DFT results

Within r2SCAN+rVV10, V_P (q = 0) (site 6 of 6) in monoclinic Al2GaIn3P6 (Cm, no. 8) (36-atom cell) is found to have a total spin moment per cell of 1 Bohr magnetons and a largest local magnetic moment (spin contribution) of 0.077 Bohr magnetons.
Within r2SCAN, Bi substituting for Sn in La2SnO5 (Pbam) (1 in 4) is found to have a total spin moment per cell of 0.980 Bohr magnetons and a largest local magnetic moment (spin contribution) of 0.140 Bohr magnetons.